Formula, Space group, Case, Method, Remark, Result
Au2Cu2AgNi3, "R3m, #160", -, r2SCAN, -, theoretical Eg 0.00 eV
Sr8CuN4, R-3m, -, LDA, doubtful: it includes the strain energy of another functional's geometry, ΔHf -0.81 eV per atom
HgKSe, "C2/m, #12", -, PBEsol, -, electron effective mass 0.24 m₀
ordered Cu2Te0.5Se2.5, "I4/m, #87", -, MACE-MPA-0 (machine-learned potential), without LO-TO splitting, highest optical phonon frequency at Γ 160 cm⁻¹
Sn2Co3, "P4/mmm, #123", constrained to the Co3Ga2 lattice, PBEsol+DMFT, -, theoretical Eg 0.00 eV
BeAg2SnTe4, Ama2, -, PET-MAD-S 1.6 (machine-learned potential), -, volume per atom 30.7 Å³/atom
Ga6P4SbAs, "C222, #21", constrained to the In6P4SbAs lattice, HLE16, -, theoretical Eg 0.00 eV
TaFeSr2O6, "P4/mmm, #123", -, r2SCAN, -, length of lattice vector a 3.961 angstrom; c 8.100 angstrom; theoretical density 6.638 g/cm³; mean nearest-neighbour (NN) spacing 2.108 angstrom; shortest O–neighbor distance in the first coordination shell 1.957 angstrom; longest center-to-vertex distance in the O coordination polyhedron 2.093 angstrom
AuInS, "R-3m, #166", -, PET-OMat-S (machine-learned potential), without LO-TO splitting, highest optical phonon frequency at Γ 347 cm⁻¹
TlKO, "C2/m, #12", "+1.6% [100] uniaxial strain, lateral dimensions fixed", GW (G0W0@HSE06), -, theoretical Eg 2.39 eV
TlTiBr6, "R-3, #148", constrained to the TiInBr6 lattice, PBEsol, -, DOS near EF (about ±0.2 eV) 0.395 states/eV per atom
Ga2Al3MnY3, "P-62m, #189", constrained to the Y3MnAl3Si2 lattice, PBEsol, -, DOS near EF (about ±0.2 eV) 0.530 states/eV per atom; degree of spin polarisation around EF -45.21 %; maximum local spin moment 2.539 μ_B